First-principles data

- O-site N with added H close to the a-Al2O3/a-InGa3Zn2O8 interface, 6.3 Å into the amorphous InGa3Zn2O8 from interface 1: HISS (remark: one site in one model; a metastable level in HSE06; the same calculation in HSE06 missed its lab check) thermodynamic transition level ε(+1/0) relative to the valence band maximum of amorphous InGa3Zn2O8 1.96 eV
- Zn substituting for Hf near the a-HfO2/a-InGa3Zn2O8 interface, 0.9 Å into the amorphous HfO2 from interface 2, at a site bonded to 6 O: TASK (remark: one site in one model; a metastable level in HSE06; the glass itself may hold the carrier; involves a charge at which the stack's own anions bond to each other; the same calculation in HSE06 missed its lab check) thermodynamic transition level ε(0/-1) relative to the valence band maximum of amorphous InGa3Zn2O8 0.71 eV